Calculations on the (02-21) surface of Co2CuGe2 in P3m1 with DFT (r2SCAN) yield a surface energy per unit area of 1.40 J/m^2.

With DFT (r2SCAN), we obtain for W2B3 in Imm2 a density of 13.70 g/cm3, a decomposition energy ΔEd (compound minus competing phases) of 73 meV atom⁻¹, a cohesive energy of the solid of 7.20 eV per atom and a total density of states (TDOS) at EF of 0.25 per eV per atom.

Calculations on Al4V2O9 in P-3c1 with r²SCAN+U yield a heat of formation of -3.08 eV per atom.

Calculations on Ba2HfO4 in I4/mmm with DFT (r2SCAN) yield a heat of formation of -3.42 eV per atom.

Calculations on SiF4 in I-43m with DFT (r2SCAN) yield a net magnetic moment μ of 0.00 μB/atom.

With DFT (r2SCAN), we obtain for alpha-Cr5Al8 a modulus of rigidity (G) of 63 GPa and a tensile modulus of 153 GPa.

Calculations on the (010) surface of MgCd2S3 in Cmc21 with DFT (r2SCAN) yield a surface energy per unit area of 0.49 J/m^2.

Calculations on BaTa2O6 in P-31m with hybrid DFT (HSE06) yield a computed bandgap energy of 5.99 eV. When BaTa2O6 (orthorhombic) is measured, the band gap is 4.1 eV.

With r²SCAN+U, we obtain for NdVO3 in P21/m (remark: 4f moments left out) a net magnetic moment μ of 0.00 μB/atom.

With r²SCAN+rVV10, we obtain for SiSe2 in P21/c a bulk elastic modulus of 15 GPa.

With r²SCAN+rVV10, we obtain for the (010) surface of CaB2C6 in Fmm2 (remark: may be polar) a surface energy per unit area of 1.10 J/m^2.

With hybrid DFT (HSE06), we obtain for CaLaAlO4 in I4mm a computed direct gap Eg^dir of 4.93 eV.